Relaxed structures from a DFT study of Si2Cl6 adsorbed on hydroxylated monoclinic HfO2(001), with 7.6 bridging OH per nm²

They can include metastable forms and reference structures, such as a clean host or a free molecule. Learned potentials proposed many of the starting structures, and made any amorphous part.

A slab (Cl6H16Hf32O72Si2), relaxed in r2SCAN+rVV10 with the first 36 atoms held:
128
Lattice="10.179 0 0 0 10.3684 0 0 0 32" pbc="T T F"
H 3.292 1.962 5
H 8.381 1.962 5.001
H 3.289 7.146 5
H 8.379 7.145 5
O 3.831 1.323 5.473
O 8.92 1.323 5.473
O 3.829 6.508 5.472
O 8.919 6.507 5.472
H 0.565 0.193 5.641
H 5.654 0.192 5.641
H 0.564 5.377 5.64
H 5.653 5.374 5.643
O 4.339 3.885 5.775
O 9.429 3.885 5.775
O 4.34 9.069 5.774
O 9.429 9.069 5.774
O 1.188 0.791 6.1
O 6.277 0.791 6.099
O 1.187 5.975 6.099
O 6.276 5.973 6.1
Hf 2.993 4.966 6.691
Hf 8.083 4.966 6.691
Hf 2.994 10.15 6.691
Hf 8.083 10.15 6.691
Hf 5.069 2.405 6.925
Hf 10.159 2.406 6.925
Hf 5.069 7.59 6.924
Hf 10.158 7.59 6.924
O 1.733 3.438 7.218
O 6.823 3.437 7.218
O 1.733 8.621 7.218
O 6.823 8.621 7.218
O 3.591 1.225 8.029
O 8.681 1.225 8.029
O 3.591 6.409 8.028
O 8.681 6.409 8.028
O 4.037 3.889 8.312
O 9.125 3.889 8.315
O 4.034 9.069 8.305
O 9.125 9.07 8.303
O 0.814 1.651 8.836
O 5.9 1.651 8.838
O 0.807 6.834 8.844
O 5.902 6.834 8.841
Hf 2.463 2.777 9.203
Hf 7.549 2.779 9.203
Hf 2.463 7.954 9.197
Hf 7.559 7.951 9.2
Hf 4.693 0.216 9.648
Hf 9.792 0.213 9.644
Hf 4.709 5.399 9.657
Hf 9.794 5.397 9.668
O 1.312 4.276 9.937
O 6.408 4.285 9.94
O 1.302 9.447 9.932
O 6.387 9.442 9.928
O 3.125 1.33 10.597
O 8.219 1.327 10.585
O 3.134 6.511 10.601
O 8.209 6.509 10.637
O 3.636 3.84 10.876
O 8.716 3.844 10.883
O 3.614 9.021 10.862
O 8.711 9.012 10.853
O 0.351 0.885 11.526
O 5.44 0.879 11.516
O 0.354 6.065 11.553
O 5.449 6.073 11.556
Hf 2.075 4.947 11.833
Hf 7.147 4.942 11.847
Hf 2.049 10.127 11.812
Hf 7.156 10.151 11.777
Hf 4.296 2.394 12.261
Hf 9.403 2.408 12.259
Hf 4.253 7.572 12.259
Hf 9.358 7.566 12.282
O 6.041 3.395 12.528
O 0.92 3.456 12.569
O 0.834 8.68 12.606
O 5.927 8.717 12.618
O 7.826 1.276 13.145
O 2.723 1.277 13.163
O 2.7 6.473 13.176
O 7.746 6.461 13.288
O 3.146 9.136 13.417
O 8.243 9.136 13.384
O 3.211 3.965 13.452
O 8.326 3.968 13.469
O 5.021 1.706 14.235
O 10.107 1.758 14.234
O 4.95 6.996 14.234
O 10.031 6.943 14.251
Hf 1.721 2.726 14.509
Hf 6.785 2.694 14.489
Hf 1.644 7.941 14.545
Hf 6.684 8.013 14.453
Hf 8.883 0.19 14.737
Hf 3.737 0.187 14.793
Hf 3.729 5.439 14.863
Hf 8.879 5.386 14.861
O 5.606 4.376 14.996
O 0.487 4.376 15.193
O 0.517 9.614 15.314
O 5.584 9.614 15.351
H 6.138 5.001 15.511
H 1.099 5.051 15.596
O 2.347 1.22 15.703
O 7.533 1.23 15.697
O 2.194 6.405 15.672
H 1.151 10.263 15.705
H 6.23 10.279 15.688
O 8.078 8.895 15.81
O 2.956 3.778 15.917
O 7.205 6.386 15.855
O 2.971 8.946 15.944
O 7.934 3.821 16.006
H 8.46 3.202 16.526
H 3.46 8.351 16.524
H 3.024 3.553 16.847
H 7.975 8.869 16.77
Cl 4.729 6.249 17.309
Cl 9.427 6.118 17.458
Si 7.172 6.203 17.497
Cl 5.476 2.889 18.007
Cl 7.073 7.92 18.647
Si 6.819 4.245 18.763
Cl 8.537 3.185 19.125
Cl 6.1 4.875 20.563

A slab (Cl6H16Hf32O72Si2), relaxed in r2SCAN+rVV10 with the first 36 atoms held:
128
Lattice="10.179 0 0 0 10.3684 0 0 0 32" pbc="T T F"
H 3.292 1.962 5
H 8.381 1.962 5.001
H 3.289 7.146 5
H 8.379 7.145 5
O 3.831 1.323 5.473
O 8.92 1.323 5.473
O 3.829 6.508 5.472
O 8.919 6.507 5.472
H 0.565 0.193 5.641
H 5.654 0.192 5.641
H 0.564 5.377 5.64
H 5.653 5.374 5.643
O 4.339 3.885 5.775
O 9.429 3.885 5.775
O 4.34 9.069 5.774
O 9.429 9.069 5.774
O 1.188 0.791 6.1
O 6.277 0.791 6.099
O 1.187 5.975 6.099
O 6.276 5.973 6.1
Hf 2.993 4.966 6.691
Hf 8.083 4.966 6.691
Hf 2.994 10.15 6.691
Hf 8.083 10.15 6.691
Hf 5.069 2.405 6.925
Hf 10.159 2.406 6.925
Hf 5.069 7.59 6.924
Hf 10.158 7.59 6.924
O 1.733 3.438 7.218
O 6.823 3.437 7.218
O 1.733 8.621 7.218
O 6.823 8.621 7.218
O 3.591 1.225 8.029
O 8.681 1.225 8.029
O 3.591 6.409 8.028
O 8.681 6.409 8.028
O 4.037 3.887 8.314
O 9.123 3.889 8.318
O 4.034 9.069 8.305
O 9.124 9.069 8.304
O 5.906 1.643 8.825
O 0.815 1.65 8.835
O 0.809 6.833 8.843
O 5.908 6.823 8.834
Hf 2.462 2.778 9.206
Hf 7.548 2.776 9.203
Hf 2.463 7.955 9.197
Hf 7.556 7.951 9.2
Hf 4.692 0.22 9.646
Hf 9.79 0.214 9.644
Hf 4.708 5.4 9.659
Hf 9.794 5.399 9.668
O 1.309 4.274 9.941
O 1.3 9.446 9.934
O 6.378 9.433 9.936
O 6.395 4.265 9.958
O 3.126 1.329 10.597
O 8.221 1.328 10.582
O 3.134 6.512 10.601
O 8.209 6.511 10.634
O 3.633 3.843 10.883
O 8.712 3.847 10.891
O 3.615 9.025 10.865
O 8.707 9.016 10.854
O 0.353 0.89 11.523
O 5.46 0.916 11.496
O 5.46 6.094 11.539
O 0.355 6.07 11.551
Hf 2.074 4.95 11.838
Hf 7.147 4.949 11.849
Hf 2.047 10.128 11.812
Hf 7.152 10.15 11.779
Hf 4.292 2.392 12.27
Hf 9.408 2.411 12.262
Hf 4.252 7.57 12.261
Hf 9.357 7.567 12.282
O 0.917 3.466 12.577
O 5.996 3.465 12.598
O 0.827 8.687 12.607
O 5.91 8.737 12.635
O 7.828 1.28 13.139
O 2.718 1.279 13.163
O 2.697 6.473 13.179
O 7.743 6.463 13.283
O 3.14 9.129 13.417
O 8.238 9.135 13.385
O 3.207 3.966 13.468
O 8.317 3.965 13.481
O 5.047 1.656 14.201
O 10.112 1.757 14.236
O 4.965 6.961 14.223
O 10.026 6.945 14.25
Hf 1.717 2.742 14.52
Hf 6.79 2.696 14.493
Hf 1.64 7.94 14.544
Hf 6.684 8.01 14.462
Hf 8.883 0.195 14.731
Hf 3.743 0.181 14.786
Hf 3.724 5.44 14.886
Hf 8.852 5.399 14.87
O 5.519 4.244 15.161
O 0.46 4.371 15.194
O 0.519 9.621 15.314
O 5.574 9.594 15.376
O 7.538 1.24 15.696
O 2.41 1.266 15.713
H 1.051 4.989 15.687
O 2.217 6.427 15.679
H 1.146 10.242 15.745
H 6.221 10.255 15.71
O 8.078 8.92 15.81
O 7.227 6.426 15.857
O 2.955 8.96 15.948
O 2.848 3.838 16
O 7.912 3.835 16.033
H 5.833 4.472 16.042
H 8.456 3.214 16.532
H 3.435 8.367 16.537
H 3.292 3.277 16.64
H 7.983 8.892 16.77
Cl 4.771 6.27 17.337
Cl 9.457 6.152 17.444
Si 7.193 6.253 17.491
Cl 5.543 2.939 18.186
Cl 7.111 7.975 18.64
Si 6.911 4.333 18.847
Cl 8.635 3.279 19.174
Cl 6.245 5.012 20.647

A slab (Cl6H16Hf32O72Si2), relaxed in r2SCAN+rVV10 with the first 36 atoms held:
128
Lattice="10.179 0 0 0 10.3684 0 0 0 32" pbc="T T F"
H 3.292 1.962 5
H 8.381 1.962 5.001
H 3.289 7.146 5
H 8.379 7.145 5
O 3.831 1.323 5.473
O 8.92 1.323 5.473
O 3.829 6.508 5.472
O 8.919 6.507 5.472
H 0.565 0.193 5.641
H 5.654 0.192 5.641
H 0.564 5.377 5.64
H 5.653 5.374 5.643
O 4.339 3.885 5.775
O 9.429 3.885 5.775
O 4.34 9.069 5.774
O 9.429 9.069 5.774
O 1.188 0.791 6.1
O 6.277 0.791 6.099
O 1.187 5.975 6.099
O 6.276 5.973 6.1
Hf 2.993 4.966 6.691
Hf 8.083 4.966 6.691
Hf 2.994 10.15 6.691
Hf 8.083 10.15 6.691
Hf 5.069 2.405 6.925
Hf 10.159 2.406 6.925
Hf 5.069 7.59 6.924
Hf 10.158 7.59 6.924
O 1.733 3.438 7.218
O 6.823 3.437 7.218
O 1.733 8.621 7.218
O 6.823 8.621 7.218
O 3.591 1.225 8.029
O 8.681 1.225 8.029
O 3.591 6.409 8.028
O 8.681 6.409 8.028
O 4.035 3.889 8.315
O 9.127 3.889 8.312
O 4.035 9.069 8.303
O 9.123 9.07 8.305
O 5.903 1.65 8.835
O 0.811 1.651 8.837
O 0.813 6.833 8.84
O 5.897 6.834 8.844
Hf 2.459 2.779 9.204
Hf 7.552 2.777 9.203
Hf 2.468 7.952 9.2
Hf 7.553 7.955 9.197
Hf 4.702 0.214 9.644
Hf 9.782 0.217 9.648
Hf 4.704 5.398 9.667
Hf 9.798 5.399 9.657
O 1.317 4.283 9.941
O 6.4 4.276 9.936
O 1.296 9.441 9.93
O 6.391 9.447 9.932
O 3.129 1.327 10.585
O 8.214 1.33 10.596
O 3.119 6.51 10.636
O 8.223 6.511 10.6
O 3.627 3.844 10.883
O 8.725 3.841 10.874
O 3.62 9.014 10.852
O 8.703 9.021 10.862
O 0.352 0.884 11.515
O 5.441 0.887 11.524
O 0.361 6.076 11.553
O 5.443 6.067 11.552
Hf 2.059 4.944 11.846
Hf 7.162 4.947 11.832
Hf 7.138 10.128 11.811
Hf 2.065 10.151 11.778
Hf 4.314 2.409 12.261
Hf 9.385 2.397 12.262
Hf 4.268 7.568 12.281
Hf 9.34 7.569 12.259
O 0.946 3.405 12.537
O 6.008 3.457 12.57
O 0.832 8.719 12.621
O 5.92 8.685 12.605
O 2.737 1.278 13.145
O 7.812 1.276 13.163
O 7.785 6.472 13.176
O 2.657 6.462 13.288
O 8.296 3.967 13.449
O 3.151 9.137 13.382
O 8.235 9.133 13.415
O 3.236 3.97 13.472
O 10.114 1.706 14.233
O 5.02 1.754 14.236
O 10.041 6.984 14.232
O 4.941 6.948 14.25
Hf 1.698 2.695 14.491
Hf 6.812 2.729 14.511
Hf 6.734 7.944 14.546
Hf 1.592 8.01 14.451
Hf 3.793 0.19 14.736
Hf 8.832 0.186 14.788
Hf 3.789 5.392 14.864
Hf 8.809 5.438 14.869
O 0.493 4.354 15.029
O 5.576 4.375 15.185
O 5.608 9.617 15.32
O 0.496 9.613 15.351
H 1.035 4.985 15.526
H 6.173 5.018 15.646
O 2.441 1.227 15.696
O 7.472 1.243 15.709
O 7.292 6.422 15.676
H 1.144 10.276 15.687
H 6.238 10.253 15.731
O 2.989 8.891 15.806
O 2.106 6.383 15.851
O 8.058 8.957 15.945
O 2.842 3.82 16.005
O 7.997 3.809 15.953
H 3.372 3.206 16.526
H 8.54 8.363 16.532
H 8.358 3.345 16.71
H 2.895 8.858 16.766
Cl 9.833 6.266 17.324
Cl 4.333 6.114 17.443
Si 2.058 6.209 17.493
Cl 0.396 2.874 18.031
Cl 2.002 7.927 18.647
Si 1.74 4.249 18.768
Cl 3.46 3.191 19.115
Cl 1.027 4.875 20.571

A slab (Cl6H16Hf32O72Si2), relaxed in r2SCAN+rVV10 with the first 36 atoms held:
128
Lattice="10.179 0 0 0 10.3684 0 0 0 32" pbc="T T F"
H 3.292 1.962 5
H 8.381 1.962 5.001
H 3.289 7.146 5
H 8.379 7.145 5
O 3.831 1.323 5.473
O 8.92 1.323 5.473
O 3.829 6.508 5.472
O 8.919 6.507 5.472
H 0.565 0.193 5.641
H 5.654 0.192 5.641
H 0.564 5.377 5.64
H 5.653 5.374 5.643
O 4.339 3.885 5.775
O 9.429 3.885 5.775
O 4.34 9.069 5.774
O 9.429 9.069 5.774
O 1.188 0.791 6.1
O 6.277 0.791 6.099
O 1.187 5.975 6.099
O 6.276 5.973 6.1
Hf 2.993 4.966 6.691
Hf 8.083 4.966 6.691
Hf 2.994 10.15 6.691
Hf 8.083 10.15 6.691
Hf 5.069 2.405 6.925
Hf 10.159 2.406 6.925
Hf 5.069 7.59 6.924
Hf 10.158 7.59 6.924
O 1.733 3.438 7.218
O 6.823 3.437 7.218
O 1.733 8.621 7.218
O 6.823 8.621 7.218
O 3.591 1.225 8.029
O 8.681 1.225 8.029
O 3.591 6.409 8.028
O 8.681 6.409 8.028
O 4.034 3.885 8.306
O 9.124 3.885 8.304
O 4.037 9.072 8.314
O 9.123 9.073 8.318
O 0.809 1.649 8.843
O 5.908 1.639 8.834
O 0.814 6.834 8.835
O 5.906 6.827 8.826
Hf 2.464 2.772 9.198
Hf 7.557 2.767 9.2
Hf 2.461 7.962 9.205
Hf 7.548 7.96 9.203
Hf 4.692 5.405 9.646
Hf 9.79 5.398 9.644
Hf 4.708 0.215 9.659
Hf 9.794 0.215 9.668
O 6.378 4.249 9.936
O 1.3 4.262 9.934
O 1.309 9.458 9.94
O 6.395 9.45 9.958
O 3.134 1.328 10.602
O 8.209 1.327 10.635
O 3.125 6.513 10.596
O 8.221 6.512 10.582
O 3.615 3.841 10.865
O 8.707 3.832 10.854
O 3.633 9.027 10.882
O 8.712 9.031 10.89
O 5.46 0.91 11.539
O 0.354 6.075 11.523
O 5.46 6.1 11.496
O 0.356 0.886 11.551
Hf 2.047 4.944 11.812
Hf 7.152 4.966 11.779
Hf 2.074 10.134 11.838
Hf 7.147 10.133 11.848
Hf 4.252 2.386 12.262
Hf 9.357 2.383 12.282
Hf 4.292 7.577 12.27
Hf 9.408 7.595 12.262
O 0.827 3.503 12.607
O 5.91 3.553 12.634
O 5.996 8.648 12.597
O 0.916 8.65 12.578
O 7.829 6.465 13.139
O 2.697 1.289 13.179
O 2.718 6.463 13.163
O 7.743 1.279 13.283
O 3.14 3.945 13.417
O 8.238 3.951 13.385
O 8.317 9.149 13.481
O 3.207 9.15 13.467
O 4.965 1.777 14.222
O 5.047 6.84 14.201
O 10.112 6.941 14.236
O 10.026 1.761 14.251
Hf 1.64 2.756 14.544
Hf 6.684 2.826 14.462
Hf 1.717 7.926 14.52
Hf 6.79 7.879 14.493
Hf 8.883 5.379 14.732
Hf 3.743 5.365 14.786
Hf 8.852 0.215 14.87
Hf 3.724 0.256 14.885
O 5.52 9.429 15.159
O 0.46 9.555 15.195
O 0.519 4.437 15.314
O 5.574 4.409 15.376
O 2.216 1.242 15.678
H 1.146 5.059 15.745
H 6.221 5.071 15.709
O 2.409 6.449 15.713
O 7.537 6.424 15.696
H 1.051 10.174 15.686
O 8.079 3.735 15.81
O 7.227 1.241 15.856
O 2.956 3.776 15.949
O 2.85 9.022 16
O 7.911 9.02 16.033
H 5.835 9.658 16.04
H 3.436 3.182 16.536
H 8.458 8.401 16.532
H 3.297 8.461 16.638
H 7.983 3.704 16.77
Cl 4.769 1.088 17.335
Cl 9.457 0.969 17.444
Si 7.193 1.069 17.491
Cl 5.538 8.127 18.184
Cl 7.111 2.793 18.637
Si 6.908 9.519 18.847
Cl 8.63 8.464 19.176
Cl 6.24 10.201 20.645
